DFT results

SrAg2GaAl [Imm2]; LDA; atomic volume: 20.7 Å^3/atom